{"formula": "clean RuAl(110)", "case": "C atom (in C6H15O3Si; bonded to 3 H and C; one of 3 alike) of reacted Si(OEt)4 (split into C6H15O3Si (on Al and Ru) and C2H5O (on Al and Ru)), coverage 1.00 per nm²", "xc": "RPBE ΔSCF on r²SCAN+rVV10 geometries", "remark": "its lab check passed, but had no case like this; other products may be lower", "C 1s core-level binding energy relative to EF (calibrated against one experimental peak) [eV]": 284.94}
{"formula": "H:Si₀.₅Ge₀.₅(100)-(2×1) with both atoms of every dimer singly H-terminated", "case": "C atom (in C3H7O; bonded to 3 H and C; one of 2 alike) of reacted acetone (turned into C3H7O (with H from the slab, on Si)), coverage 0.82 per nm²", "xc": "HSE06 ΔSCF on r²SCAN+rVV10 geometries", "remark": "one random arrangement of the alloy; other products may be lower", "C 1s core ionization energy (relative to the vacuum level of the surface with no adsorbate, calibrated using one experimental peak) [eV]": 289.37}
{"formula": "a-SiO₂ functionalized with OH at 4.1 groups/nm²", "case": "C atom (bonded to H and 2 C; one of 4 alike) of intact adsorbed MgCp2, coverage 0.69 per nm²", "xc": "HSE06 ΔSCF on r²SCAN+rVV10 geometries", "remark": "its lab check passed, but had no case like this; one small patch, and a learned potential made the glass; the surface is metastable, as it has a lower form; partly dissociated, with a bond stretched by over 18%", "C 1s core ionization energy (relative to the vacuum level of the surface with no adsorbate, calibrated using one experimental peak) [eV]": 288.74}
{"formula": "bare C54-TiSi2(001)", "case": "C atom (in C2H5; bonded to 3 H and C, and to Ti of the surface) of reacted GaEt3 (split into C4H10Ga (on Si and Ti) and C2H5 (on Si and Ti)), coverage 0.64 per nm²", "xc": "RPBE ΔSCF on r²SCAN+rVV10 geometries", "remark": "its lab check passed, but had no case like this; the thin slab distorts; the surface is metastable, as it has a lower form; other products may be lower", "C 1s core-level binding energy relative to EF (calibrated against one experimental peak) [eV]": 285.27}
{"formula": "pristine ruthenium (0001) substrate", "case": "C atom (bonded to H and 2 N, and to Ru of the surface) of intact adsorbed imidazole, coverage 0.99 per nm²", "xc": "PBEsol ΔSCF on r²SCAN+rVV10 geometries", "remark": "its lab check passed, but had no case like this", "C 1s core-level binding energy relative to EF (calibrated against one experimental peak) [eV]": 285.94}
{"formula": "bare Si(100), with buckled dimers (p(2×2))", "case": "C atom (bonded to 3 H and C) of intact adsorbed EtCOOH, coverage 0.85 per nm²", "xc": "r²SCAN ΔSCF on r²SCAN+rVV10 geometries", "C 1s core ionization energy (relative to the vacuum level of the surface with no adsorbate, calibrated using one experimental peak) [eV]": 289.62}
{"formula": "pristine copper (111) substrate", "case": "C atom (in C2H5; bonded to 3 H and C) of reacted ZnEt2 (split into C2H5Zn (on Cu) and C2H5 (on Cu)), coverage 0.67 per nm²", "xc": "r²SCAN ΔSCF on r²SCAN+rVV10 geometries", "remark": "its lab check passed, but had no case like this; other products may be lower", "C 1s core-level binding energy relative to EF (calibrated against one experimental peak) [eV]": 284.34}
{"formula": "pristine tungsten (110) substrate", "case": "C atom (in C6H13S; bonded to 2 H and 2 C; C-C 1.52 to 1.53 Å) of reacted HexSH (split into C6H13S (on W) and H (on W)), coverage 0.88 per nm²", "xc": "RPBE ΔSCF on r²SCAN+rVV10 geometries", "remark": "its lab check passed, but had no case like this; other products may be lower", "C 1s core-level binding energy relative to EF (calibrated against one experimental peak) [eV]": 285.19}
{"formula": "Mo(110), with half a layer of O in threefold hollows (2×1)", "case": "C atom (bonded to 3 H and In; C-In 2.18 Å; one of 2 alike) of intact adsorbed InMe3, coverage 0.89 per nm²", "xc": "PBEsol ΔSCF on r²SCAN+rVV10 geometries", "remark": "its lab check passed, but had no case like this; at best metastable, as a reacted form is lower", "C 1s core-level binding energy relative to EF (calibrated against one experimental peak) [eV]": 282.82}
{"formula": "bare non-crystalline InGaZnO₄", "case": "C atom (bonded to F and 2 C, and to Ga of the surface) of intact adsorbed hexafluorobutadiene, coverage 0.86 per nm²", "xc": "r²SCAN ΔSCF on r²SCAN+rVV10 geometries", "remark": "its lab check passed, but had no case like this; one small patch, and a learned potential made the glass; a bond of the surface opens", "C 1s core ionization energy (relative to the vacuum level of the surface with no adsorbate, calibrated using one experimental peak) [eV]": 292.09}
{"formula": "bare NiAl(110)", "case": "C atom (bonded to H and 2 O, and to Ni of the surface) of intact adsorbed HCOOH, coverage 1.08 per nm²", "xc": "RPBE ΔSCF on r²SCAN+rVV10 geometries", "remark": "its lab check passed, but had no case like this", "C 1s core-level binding energy relative to EF (calibrated against one experimental peak) [eV]": 286.11}
{"formula": "pristine tantalum (110) substrate", "case": "C atom (in C8H10O2Ru; bonded to O and Ru, and to 3 Ta of the surface; one of 2 alike) of the adsorbed product of the step Ru(dmbd)(CO)3 → Ru(dmbd)(CO)2* + CO* (dmbd = 2,3-dimethylbutadiene), coverage 0.81 per nm²", "xc": "RPBE ΔSCF on r²SCAN+rVV10 geometries", "remark": "its lab check passed, but had no case like this; the product may have lower forms", "C 1s core-level binding energy relative to EF (calibrated against one experimental peak) [eV]": 284.42}